r2SCAN+rVV10 predicts that Na₂NiRh₃Si₄ (space group Pmm2, #25) has a net magnetic moment μ of 0.0 μ_B/atom.
r2SCAN+rVV10 gives BaAu₂O₂ (space group I4₁/amd, #141) a net magnetic moment μ of 0.0 μ_B/atom.